Computed values

SevenNet-0+D3(BJ) (machine-learned potential) gives a Sb_Te center (4-fold site) in monoclinic K2Te5 in C2/m (1 out of 20) (remark: doubtful: it relaxed to a cell whose proportions differ from the given one's by over 8%) a substitution energy E_sub of 0.26 eV.

r2SCAN gives a Fe_Ru center in rhombohedral RuNaF6 in R-3 (1 out of 4) (remark: doubtful: it relaxed to a cell whose proportions differ from the given one's by over 8%) a computed largest spacing between adjacent energy levels near the Fermi level of 1.137 eV and a computed energy gap between occupied and unoccupied states of 1.137 eV.

PBEsol predicts that the (010) facet of orthorhombic Ni2CoMo3Si3 in Imm2 (6.1-Å-thick slab) has a N(E) within ~0.2 eV of EF of 0.753 states/eV per atom.

mTASK predicts that a 2D sheet of trigonal Sn2HfSe6 in P-31m (2-layer stack) has a valence band maximum below the vacuum level of 6.50 eV.

LDA gives an In_Ga center in rhombohedral GaAg2PdY4 in R-3m (1 out of 4) (remark: doubtful: it includes the strain energy of another functional's geometry) a substitution energy E_sub of 0.21 eV.

r2SCAN predicts that Al10As8BiP in P-4 has a computed E_gap of 1.48 eV.

DD-r²SCANH gives Pb substituting for Ba in BaTeS3 in Pnma (1 in 8) a computed largest spacing between adjacent energy levels near the Fermi level of 3.140 eV and a computed energy gap between occupied and unoccupied states of 3.140 eV.

HSE06 predicts that cubic NiCdCs2F6 in Fm-3m (remark: not the ground state) has a density of 5.575 g/cm3, a mean NN distance of 2.288 angstrom, a cell parameter a of 8.691 angstrom and a mean separation ⟨d⟩ between cesium and its 12 closest neighbors of 3.075 angstrom.

MS1 predicts that the (010) facet of monoclinic K5H3F2 in C2/m (3.8-Å-thick slab) has an EA of 0.52 eV.

WC predicts that the (010) facet of monoclinic AlCoLa in C2/m (4.4-Å-thick slab) has an E_vac − EF of 1.68 eV.

r2SCAN predicts that the (110) facet of tetragonal Cu2Au3Ge in P4/mmm (4.4-Å-thick slab) has an E_vac − EF of 4.71 eV.

r2SCAN predicts that the (100) facet of tetragonal InPt2Pu2 in P4/mbm (11.3-Å-thick slab) (remark: not the ground state) has a N(E) within ~0.2 eV of EF of 1.092 states/eV per atom, a near-EF spin polarization of 56.17 % and a maximum local spin moment of 5.382 μ_B.